Calculated properties

## Mn2VBr6 in C2/m
r2SCAN+U+rVV10 results
unsigned quadrupole coupling constant (QCC) of V: 0.380 MHz
highest pure quadrupole resonance frequency of vanadium: 0.081 MHz

## CoNi4Cu in P4/mmm
DFT (r2SCAN) results
unsigned quadrupole coupling constant (QCC) of Cu: 0.857 MHz
highest pure quadrupole resonance frequency of copper: 0.429 MHz

## C11H16BrClNOPt in #2
r2SCAN+rVV10 results
unsigned quadrupole coupling constant (QCC) of O: 9.94 MHz
highest pure quadrupole resonance frequency of oxygen: 2.81 MHz
zz component of the Br electric-field-gradient tensor in its principal axis system: 76.1 ×10²¹ V/m²
asymmetry parameter of the electric field gradient at Br: 0.12
unsigned quadrupole coupling constant (QCC) of Br: 568 MHz
highest pure quadrupole resonance frequency of bromine: 285 MHz

## BaCoO3 (barium cobaltite) in #63
r2SCAN+U results
unsigned quadrupole coupling constant (QCC) of Co: 90.0 MHz
highest pure quadrupole resonance frequency of cobalt: 19.3 MHz

## RhNiCoV in #47
DFT (r2SCAN) results
unsigned quadrupole coupling constant (QCC) of Co: 24.1 MHz
highest pure quadrupole resonance frequency of cobalt: 4.65 MHz
zz component of the Ni electric-field-gradient tensor in its principal axis system: 1.92 ×10²¹ V/m²
asymmetry parameter of the electric field gradient at Ni: 0.76
unsigned quadrupole coupling constant (QCC) of Ni: 7.51 MHz
highest pure quadrupole resonance frequency of nickel: 4.10 MHz

## NaLiSnF6 in P-31c
DFT (r2SCAN) results
unsigned quadrupole coupling constant (QCC) of Li: 0.040 MHz
highest pure quadrupole resonance frequency of lithium: 0.020 MHz
zz component of the Sn electric-field-gradient tensor in its principal axis system: 3.77 ×10²¹ V/m²
asymmetry parameter of the electric field gradient at Sn: 0.00
zz component of the F electric-field-gradient tensor in its principal axis system: 10.6 ×10²¹ V/m²
asymmetry parameter of the electric field gradient at F: 0.26

## Mo2ScBi3O12 in #15
DFT (r2SCAN) results
unsigned quadrupole coupling constant (QCC) of Mo: 2.44 MHz
highest pure quadrupole resonance frequency of molybdenum: 0.691 MHz

## Pd3ZnIn2 in P4/mmm
DFT (r2SCAN) results
unsigned quadrupole coupling constant (QCC) of In: 19.6 MHz
highest pure quadrupole resonance frequency of indium: 3.27 MHz

## UIn3Sc3Te8 in #166
r2SCAN+rVV10 results
unsigned quadrupole coupling constant (QCC) of In: 17.8 MHz
highest pure quadrupole resonance frequency of indium: 2.82 MHz

## Ga3PtRhSc3Ge in #174
DFT (r2SCAN) results
unsigned quadrupole coupling constant (QCC) of Ge: 44.0 MHz
highest pure quadrupole resonance frequency of germanium: 7.34 MHz

## In2AuCa in #63
DFT (r2SCAN) results
unsigned quadrupole coupling constant (QCC) of In: 101 MHz
highest pure quadrupole resonance frequency of indium: 16.4 MHz

## Zr4ZnIn in C2/m
DFT (r2SCAN) results
unsigned quadrupole coupling constant (QCC) of In: 134 MHz
highest pure quadrupole resonance frequency of indium: 21.9 MHz